First-principles data

compound & symmetry & method & result \\
\hline
Al$_2$Ca$_5$Si$_2$N$_8$ & Pbcn & r2SCAN & n(Al 3p) per atom summed over filled states 1.0; centre of gravity of the occupied Al 3p states with respect to the top of the valence band -3.17 eV; n(Si 3p) per atom summed over filled states 1.1; centre of gravity of the occupied Si 3p states with respect to the top of the valence band -4.16 eV; n(N 2p) per atom summed over filled states 4.7; centre of gravity of the occupied N 2p states with respect to the top of the valence band -2.32 eV \\
NdOF & Pnma & r2SCAN & n(Nd 5d) per atom summed over filled states 1.2; centre of gravity of the occupied Nd 5d states with respect to the top of the valence band -2.28 eV; n(O 2p) per atom summed over filled states 4.8; centre of gravity of the occupied O 2p states with respect to the top of the valence band -1.07 eV; n(F 2p) per atom summed over filled states 5.6; centre of gravity of the occupied F 2p states with respect to the top of the valence band -3.76 eV \\
PtIr$_2$La$_6$N & P2$_1$/c & r2SCAN & n(La 5d) per atom summed over filled states 2.0; occupied La 5d band centre relative to E$_F$ -2.27 eV; n(La 4f) per atom summed over filled states 0.2; occupied La 4f band centre relative to E$_F$ -2.23 eV; n(Ir 5d) per atom summed over filled states 8.0; occupied Ir 5d band centre relative to E$_F$ -2.47 eV \\
AlZnAu$_2$Y & I-4m2 & r2SCAN & n(Y 4d) per atom summed over filled states 2.1; occupied Y 4d band centre relative to E$_F$ -2.61 eV; n(Au 5d) per atom summed over filled states 9.6; occupied Au 5d band centre relative to E$_F$ -5.37 eV; n(Zn 3d) per atom summed over filled states 10; occupied Zn 3d band centre relative to E$_F$ -7.64 eV \\
PuYbGe$_2$O$_7$ & C2 & r²SCAN+U & n(Yb 5d) per atom summed over filled states 1.0; occupied Yb 5d band centre relative to E$_F$ -4.86 eV; n(Yb 4f) per atom summed over filled states 13.2; occupied Yb 4f band centre relative to E$_F$ -1.60 eV; n(Pu 6d) per atom summed over filled states 1.2; occupied Pu 6d band centre relative to E$_F$ -5.04 eV \\
Al$_8$Ga$_2$Pd & C2/m & r2SCAN & n(Al 3p) per atom summed over filled states 2.0; occupied Al 3p band centre relative to E$_F$ -4.64 eV \\
Sr2CoScPO3 & P4/nmm & r2SCAN & n(O 2p) per atom summed over filled states 5.2; occupied O 2p band centre relative to E$_F$ -4.05 eV \\
CdI2-type SiS$_2$ & - & r²SCAN+rVV10 & n(Si 3p) per atom summed over filled states 2.3; n(S 3p) per atom summed over filled states 4.5; centre of gravity of the occupied S 3p states with respect to the top of the valence band -2.60 eV \\
La5Sn4 & C2/m & r2SCAN & n(La 5d) per atom summed over filled states 2.1; occupied La 5d band centre relative to E$_F$ -1.54 eV; n(La 4f) per atom summed over filled states 0.1; occupied La 4f band centre relative to E$_F$ -1.22 eV; n(Sn 5s) per atom summed over filled states 1.4; occupied Sn 5s band centre relative to E$_F$ -7.13 eV \\
Al$_4$ZnBa$_3$ & Pmmn & r2SCAN & n(Ba 5p) per atom summed over filled states 6.0; occupied Ba 5p band centre relative to E$_F$ -14.14 eV; n(Zn 3d) per atom summed over filled states 10; occupied Zn 3d band centre relative to E$_F$ -7.41 eV; n(Al 3p) per atom summed over filled states 2.8; occupied Al 3p band centre relative to E$_F$ -1.92 eV \\
SnGe$_4$O$_9$ & C2 & r2SCAN & n(Ge 4p) per atom summed over filled states 1.0; centre of gravity of the occupied Ge 4p states with respect to the top of the valence band -5.05 eV; n(O 2p) per atom summed over filled states 5.0; centre of gravity of the occupied O 2p states with respect to the top of the valence band -3.26 eV \\
ZnIn5S8 & F-43m & r2SCAN & n(Zn 3d) per atom summed over filled states 10; occupied Zn 3d band centre relative to E$_F$ -8.50 eV; n(In 5s) per atom summed over filled states 1.0; occupied In 5s band centre relative to E$_F$ -7.70 eV; n(In 5p) per atom summed over filled states 1.5; n(S 3p) per atom summed over filled states 4.7 \\